DFT results

BaCu2Te2 (barium copper telluride) (space group P-3m1); BEEF-vdW; volume per atom: 28.5 A^3/atom
Rb2CaClI3 (space group Immm); MS2 (remark: doubtful: it includes the strain energy of another functional's geometry); formation energy per atom: -1.91 eV per atom